First-principles data

reduced-density amorphous InGaZnO4 (ρ = 4.75 g cm⁻³), O atom (bonded to 2 Ga; to 2 Ga and 1 Zn without the defect; 3.88 Å from the defect) at interstitial H (charge +1; as a hydroxyl; nearest metals Ga at 2.3 Å, Ga at 2.6 Å, In at 2.7 Å, Ga at 2.9 Å and Ga at 3.1 Å); LAK on r2SCAN geometries (remark: such values missed their lab check; a learned potential made the glass; includes a lasting rearrangement of the glass); nuclear quadrupole coupling constant C_Q of ¹⁷O -4.92 MHz